- FeRhSi2 [P4/mmm]: PBEsol (remark: without LO-TO splitting) highest zone-center phonon frequency 325 cm-1
- Mg2Pb2SSe3 [P3m1]: SCAN hole mass (harmonic mean over directions) 0.581 m_e